First-principles data

Compound  Symmetry  Theory  Result
MnCa4N4  Pnma, no. 62  r²SCAN  average QTAIM atomic volume of Ca 13.5 Å³; average QTAIM atomic volume of Mn 14.5 Å³; average QTAIM atomic volume of N 19.5 Å³
GaFe6Mn  P-6m2, no. 187  r²SCAN  ħω_p 3.44 eV; Fermi velocity vF (rms) 2.84 ×10⁵ m/s; ρ·λ 15.2 ×10⁻¹⁶ Ω m²; plasma frequency along the direction where it is lowest 2.71 eV; max. plasma freq. 4.57 eV; ρλ along the most favorable axis 9.56 ×10⁻¹⁶ Ω m²
C14H12Br2CoO6  C2/c  r2SCAN+rVV10  cobalt site moment 2.57 μ_B
MnPd12Cu3  P4/mmm  r²SCAN  net spin moment 0.00 Bohr magnetons per atom
Pd3PrS4  Pm-3n, no. 223  r²SCAN  interband contribution to ε2 at 0.5 eV 23; interband contribution to ε2 at 0.75 eV 6.8; interband contribution to ε2 at 1 eV 3.1; interband contribution to ε2 at 1.25 eV 5.4; interband contribution to ε2 at 1.5 eV 6.4; interband contribution to ε2 at 2 eV 14
PbCsPSe4  P21/m, no. 11  r2SCAN+rVV10  average QTAIM atomic volume of Cs 39.0 Å³; average QTAIM atomic volume of Pb 25.1 Å³; average QTAIM atomic volume of P 14.3 Å³; average QTAIM atomic volume of Se 34.9 Å³
PdNiNb2  P4/mmm, no. 123  r²SCAN  Nb 4d PDOS at EF (states/eV/Nb atom) 0.96; Ni 3d PDOS at EF (states/eV/Ni atom) 0.67; Pd 4d PDOS at EF (states/eV/Pd atom) 0.36
InRh4La2Ge3  P-4m2, no. 115  r²SCAN  modulus of rigidity (G) 37.6 GPa; Young's modulus 103 GPa; Poisson's ratio 0.37; crystallographic density Dx 8.80 g/cc; incompressibility K 133 GPa; universal anisotropic index 0.24